First-principles data

At the DFT-LDA level, orthorhombic lead zinc sulfide PbZnS2 [Pmn21] shows a lowest optical phonon frequency at Γ (imaginary shown as negative) of 18.64 cm⁻¹.
At the vdW-DF2 level, tetragonal palladium telluride Pd8Te [I4/mmm] (remark: doubtful: it includes the strain energy of another functional's geometry) shows an enthalpy of formation of 0.07 eV per atom.
According to HSE06 hybrid DFT, cubic Ag7Sn intermetallic [Fm-3m] (remark: without LO-TO splitting) has a top zone-centre optical mode of 158 cm⁻¹.
According to DFT (PBEsol), tetragonal barium hafnium zirconium oxide Ba4Hf3ZrO12 [P4/mmm] has a static εr of 57.1.
At the PBEsol+D3 level, monoclinic iodine(I) bromide [P21/c] shows a cell volume per atom of 33.1 Å³ per atom.
At the mBEEF level, rhombohedral Ga2Al2P3Sb [R3m] shows an enthalpy of formation of -0.44 eV per atom.
According to DFT (PBEsol), rhombohedral Sr2MgN6C6O6 [R-3] has an enthalpy of formation of -1.29 eV per atom.
At the r2SCAN meta-GGA level, tetragonal SrMgGa2Al intermetallic [I-4m2] shows an average DOS within approximately ±0.2 eV of the Fermi level of 0.241 states/eV per atom, a free-carrier plasma energy averaged over all directions of 4.357 eV, a Drude plasma frequency for light polarized in the basal plane of 4.837 eV, a Drude plasma energy ħω_p along the c axis of 3.188 eV, a ρ0λ averaged over transport directions of 22.07 10⁻¹⁶ Ω m² and a bulk resistivity × MFP, basal plane of 18.27 10⁻¹⁶ Ω m².
According to HSE06+BSE, RbSnAlF6 [P1] (on the lattice of CsSnAlF6) has a lowest direct exciton binding energy of 1.591 eV, an E_opt (first bright exciton) of 4.423 eV and a real part of the complex refractive index at 589 nm with excitonic effects of 1.692.
At the HSE06 hybrid DFT level, CdHgBe4S6 [P3m1] shows a cell volume per atom of 17.7 Å³ per atom.
According to DFT-LDA, rhombohedral rubidium potassium hydride Rb4KH5 [R-3m] has a cell volume per atom of 22.6 Å³ per atom.
According to r²SCAN+D3(BJ), tetragonal Na2AgAsS4 [I-4] has a lowest optical phonon frequency at Γ (imaginary shown as negative) of 26.16 cm⁻¹, a ⟨ε∞⟩ of 5.033 and a long-wavelength index of refraction (isotropic average) of 2.243.
According to AM05, cubic Mn2RhIn intermetallic [F-43m] (remark: not the ground state) has a computed energy gap of 0.00 eV.
At the HSE06 hybrid DFT level, monoclinic Ge5S3Te2 [C2/m] shows a computed energy gap of 0.52 eV.
At the HSE06 hybrid DFT level, orthorhombic Ba2MgAu intermetallic [Amm2] shows a cell volume per atom of 39.8 Å³ per atom.
At the PET-MAD-S 1.6 (machine-learned potential) level, tetragonal NaCaBN2 [I-4m2] shows a K0 of 58 GPa.